Within DFT-r2SCAN, U₃Cu₃Sb₄ (I-43d, no. 220) is found to have a density of electronic states at ε_F of 0.045 per eV per atom.

Within DFT-r2SCAN, Ni3Zn2Ga (P-3m1) is found to have a density of electronic states at ε_F of 0.55 per eV per atom.

Y₂PtAl₆Si₄ (R-3m, no. 166) was studied in DFT-r2SCAN, where its density of electronic states at ε_F equals 0.21 per eV per atom.

Within DFT-r2SCAN, CsAuGa₂ (Cmcm, no. 63) is found to have a density of electronic states at ε_F of 0.48 per eV per atom.